Formula  Symmetry  Case  Method  Remark  Substitution energy E_sub [eV]
tetragonal TiAu8  I4/mmm  point defect Pt_{Au} (next to 11 Au and 1 Ti), 1 in every 24 substituted  HSE06  -  -0.4
rhombohedral RhIrB2O6  R-3  point defect Pb_{Ir}, 1 in every 4 substituted  HSE06  doubtful: it includes the strain energy of another functional's geometry  1.2
triclinic Cd2Zn4SeTe5  P1  point defect Sb_{Zn} (site 1 of 4), 1 in every 8 substituted  r2SCAN  -  2.5
monoclinic Na2TlInS4  P2/m  point defect Se_{S} (next to 2 In, 3 Na and 1 Tl), 1 in every 16 substituted  SG4  -  0.2
monoclinic In5P3As2  C2/m  point defect Sn_{P} (site 2 of 2), 1 in every 9 substituted  r2SCAN  -  0.7
monoclinic copper germanium telluride  Cc  point defect Pb_{Ge}, 1 in every 6 substituted  PET-OMat-S (machine-learned potential)  -  0.0
tetragonal Ti2Rh  I4/mmm  point defect Si_{Ti}, 1 in every 18 substituted  PET-OMat-S (machine-learned potential)  -  -0.5
hexagonal Ti4SnC2P  P-6m2  point defect Sc_{Ti} (site 2 of 2), 1 in every 16 substituted  PBEsol  -  0.3